DFT results

HSEsol run on Hf2NiSi2 [No. 12], (010) surface, 5.8 Å thin film (remark: doubtful: it includes the strain energy of another functional's geometry) finished: specific surface energy = 2.8 J/m²
DFT (r2SCAN) run on niobium(IV) oxide [No. 14], (001) surface, 5.1 Å thin film finished: IP = 5.1 eV
r2SCAN+SOC run on Hf4NbC5 [I4/m] (remark: doubtful: it includes the strain energy of another functional's geometry) finished: enthalpy of formation = -1.1 eV/atom
r2SCAN+SOC run on Pt2Pd [I4/mmm], neutral Pd vacancy, 27-atom cell finished: near-Fermi-level density of states (DOS, window half-width ≈ 0.4 eV) = 1.343 states/eV per atom
r2SCAN+D3(BJ)-ATM run on Ag5Ge2O6 [P-31m] finished: near-Fermi-level density of states (DOS, window half-width ≈ 0.4 eV) = 0.133 states/eV per atom
DFT (PBEsol) run on Pt2Sn [I4/mmm], (100) surface, 9.8 Å film finished: work function φ = 4.9 eV
hybrid DFT (HSE06) run on Y5Sc3As7P [No. 160] finished: enthalpy of formation = -1.7 eV/atom
DFT (r2SCAN) run on zinc orthogermanate [No. 141], Bi dopant on a Ge site (Bi(Ge)), 1-in-4 replacement finished: a-axis length = 6.003 Å, c = 8.512 Å, average distance from the dopant site to its 4 nearest neighbors = 2.106 Å, per-atom volume change ΔV/V0 = 5.532 %